{"formula": "Li4YSbO6", "sg": "C2, no. 5", "xc": "r2SCAN meta-GGA", "electron effective mass [m_e]": 0.54}
{"formula": "MgSe2", "sg": "R-3m", "xc": "r2SCAN meta-GGA", "electron effective mass [m_e]": 0.16}